Simulation summary

When H at the (10-11)[1-210] symmetric tilt grain boundary in hcp Ru (interstitial, 2.53 solute atoms per nm²) is calculated with r²SCAN, the shortest hydrogen-ruthenium distance is 1.91 angstrom, the Bader charge of the H solute is -0.23 e and the increase in normal expansion over the pure, solute-free grain boundary is 0.03 angstrom.